{"formula": "F6 Nb1 V1", "sg": "No. 139", "case": "+1.5% equibiaxial strain in (001)", "xc": "v2-sregTM", "net magnetic moment μ [μB per atom]": 0.00}
{"formula": "ordered BaZnSi0.5Sn0.5", "sg": "No. 187", "xc": "MACE-MPA-0 (machine-learned potential)", "remark": "without LO-TO splitting", "ω_max(Γ) [cm⁻¹]": 189}
{"formula": "Al1 N1", "sg": "No. 216", "case": "-1.5% axial strain in the [111] direction", "xc": "DFT-r2SCAN", "strain energy Es [meV per atom]": 3.487, "uniaxial tensile stress (negative in compression) [GPa]": -6.874}
{"formula": "MgY2SiO6", "sg": "I4/m", "xc": "DFT-r2SCAN", "mean atomic volume [Å^3/atom]": 10.2}
{"formula": "C1 Ta2 Zr1", "sg": "No. 65", "case": "+2% equibiaxial strain in (001)", "xc": "DFT-r2SCAN", "first-shell C bond distance (max.) [Å]": 2.466, "out-of-plane strain normal to (001) [%]": -0.883}
{"formula": "Cu1 Ir1 S2", "sg": "No. 166", "xc": "DFT-r2SCAN", "calculated energy gap [eV]": 1.17}
{"formula": "Lu4 S1", "sg": "No. 166", "xc": "optB88-vdW", "remark": "doubtful: the cell isn't fully relaxed", "mean atomic volume [Å^3/atom]": 25.5}
{"formula": "K1 Rb1 Sn1 Zn1", "sg": "No. 11", "case": "+1.2% equibiaxial strain in (001)", "xc": "DFT-HSE06", "calculated energy gap [eV]": 0.70}
{"formula": "K1 N3", "sg": "No. 166", "experiment": "K1 N3 (I4/mcm): formation enthalpy -0.00358 eV/atom", "xc": "WC", "E_form [eV/atom]": -0.34}
{"formula": "Nb1 O6 Sc1 Sr2", "sg": "No. 225", "xc": "DFT-r2SCAN", "electron band mass [m_e]": 0.62}
{"formula": "half-Heusler TiPtGe", "case": "-1.5% equibiaxial strain in (110)", "xc": "PET-MAD-S 1.6 (machine-learned potential)", "strain energy Es [meV per atom]": 6.886, "average in-plane stress (σxx + σyy)/2 (tensile > 0) [GPa]": -4.289}
{"formula": "In1 Ru1 Sc2", "sg": "No. 123", "xc": "SG4", "E_form [eV/atom]": -0.58}
{"formula": "InAl3AsSb3", "sg": "Amm2", "xc": "PET-MAD-S 1.6 (machine-learned potential)", "mean atomic volume [Å^3/atom]": 29.1}
{"formula": "K1 O2 Rb1 Zn1", "sg": "No. 107", "xc": "revTPSS", "orientationally averaged effective hole mass (harmonic average) [m_e]": 2.245}
{"formula": "beta-Ga2O3", "sg": "C2/m", "case": "-2% biaxial strain in the (001) plane", "xc": "SevenNet-l3i5 (machine-learned potential)", "strain energy Es [meV per atom]": 8.610, "average in-plane stress (σxx + σyy)/2 (tensile > 0) [GPa]": -6.291}
{"formula": "Al1 Be1 In1 Se4", "sg": "No. 82", "xc": "DFT-r2SCAN", "bulk modulus B [GPa]": 47}
{"formula": "wurtzite BAs", "case": "-4.5% [0001] uniaxial strain, lateral dimensions fixed", "experiment": "unstrained BAs (zincblende, F-43m): band gap 1.82 eV", "xc": "mBJ", "calculated energy gap [eV]": 1.38}
{"formula": "La3 O1 Y1", "sg": "No. 221", "case": "at a pressure of 2 GPa", "xc": "AM05", "density of states within about 0.2 eV of the Fermi energy [states/eV per atom]": 0.817}
{"formula": "N4 Ti1 W3", "sg": "No. 187", "xc": "DFT-r2SCAN", "room-temperature resistivity [μΩ cm]": 41.9}
{"formula": "Ta4 Ti1", "sg": "No. 166", "xc": "DFT-r2SCAN", "density of states within about 0.2 eV of the Fermi energy [states/eV per atom]": 1.454, "isotropically averaged Drude plasma energy [eV]": 6.186, "ωp (basal plane) [eV]": 6.234, "intraband plasma frequency ωp (E ∥ c) [eV]": 6.091, "ρ × λ (directional average) [10⁻¹⁶ Ω m²]": 6.065, "resistivity–mean free path product in the basal plane [10⁻¹⁶ Ω m²]": 5.935}
{"formula": "Co2 Ge1 Rh1 Y2", "sg": "No. 12", "xc": "PET-OMat-S (machine-learned potential)", "mean atomic volume [Å^3/atom]": 16.6}
{"formula": "CoCuPd8", "sg": "Cmmm", "xc": "DFT-PBEsol", "remark": "without LO-TO splitting", "ω_max(Γ) [cm⁻¹]": 238}
{"formula": "C1 Ni1 V1", "sg": "No. 189", "xc": "DFT-HSE06", "remark": "doubtful: it includes the strain energy of another functional's geometry", "E_form [eV/atom]": -0.14}
{"formula": "CsRbNa2BrCl3", "sg": "Cm", "xc": "PBEsol+U", "electron band mass [m_e]": 0.41}